Calculated properties

When 2H-PbI2 is calculated with PBE0@PBE, the calculated min. direct gap is 3.542 eV. When PbI2 (P-3m1) is measured, the band gap is 2.3 eV (hexagonal, 300 K, direct).

When orthorhombic Al3YLa2O9 (Cmmm, orthorhombic) ((001) in-plane biaxial strain of +3%) is calculated with HSE06@PBE, the calculated min. direct gap is 4.863 eV.

We ran DFT (PBEsol) on rhombohedral FeBiO3 (at a pressure of 2.5 GPa) and found that its calculated min. direct gap is 1.047 eV.

We ran HSE06@PBE on monoclinic NbTaK6O16 (C2, monoclinic) and found that its calculated min. direct gap is 5.333 eV.

When rutile TiO2 ((100) in-plane biaxial strain of -0.75%) is calculated with DFT (LDA), the calculated min. direct gap is 1.821 eV. In experiments on unstrained TiO2 (rutile, P42/mnm), the smallest direct gap is 3.2 eV.

When tetragonal TiHf3S8 (I-42m, tetragonal) (at a pressure of 9 GPa) is calculated with optB88-vdW, the calculated min. direct gap is 0.599 eV.

When tetragonal TaAlCa2O6 (P4/mmm, tetragonal) (at the lattice parameters of Pb2AlTaO6) is calculated with PBE0, the calculated min. direct gap is 4.342 eV.

We ran HSE06@PBE on trigonal Au3CsSe2 (P-3m1, trigonal) (at the lattice parameters of RbAu3Se2) and found that its calculated min. direct gap is 2.767 eV.

When tetragonal AlInSb2 (P-4m2, tetragonal) ((001) in-plane biaxial strain of -2.25%) is calculated with GW (G0W0@PBE), the calculated min. direct gap is 0.874 eV.

When orthorhombic SnZnCdO4 (Imma, orthorhombic) (uniaxial strain ∥ [100]: -3%) is calculated with HSE06@PBE, the calculated min. direct gap is 2.080 eV.

When rhombohedral CsGeBr3 (R3m, rhombohedral) (at the lattice parameters of CsGeCl3) is calculated with GW (G0W0@PBE), the calculated min. direct gap is 1.380 eV.

We ran PBE+D3(BJ) on orthorhombic LiAgS (Cmcm, orthorhombic) ((010) in-plane biaxial strain of +2%) and found that its calculated min. direct gap is 2.142 eV.